Rb2NiTe2 (space group Immm), under uniaxial strain of +2% in the [010] direction / MACE-MPA-0 (machine-learned potential) / wavenumber of the lowest-lying optical phonon at the Brillouin zone centre (negative if imaginary) 42.50 1/cm
BaSrZr2O6 (space group P4/mmm) / DFT-PBE / calculated band gap Eg 3.30 eV